intermetallic LaAg2 in Imma was studied in LDA (VWN), where its DOS near EF (about ±0.2 eV) equals 0.827 states/eV per atom.
Si in Pm-3m ((111) plane strained biaxially by +1%) was studied in PW91, where its DOS near EF (about ±0.2 eV) equals 0.438 states/eV per atom and its ⟨vF⟩ equals 12.85 10⁵ m/s.